[r²SCAN] CaHf2P3 (P-3m1, #164): bulk modulus K = 106 GPa
[r²SCAN] Zr16SiAs15 (Im-3m, #229): formation energy from the elements = -1.2 eV atom⁻¹